Simulation summary

| formula | symmetry | case | functional | remark | stretching force constant between Co and Si (the 4 nearest Si) [eV/Å²] |
|---|---|---|---|---|---|
| diamond cubic Si | Fd-3m, no. 227 | point defect Co_Si, charge +1 | PBEsol | from a small supercell, whose images affect the defect strongly; sensitive to a small gap between the defect's levels | 7.5 |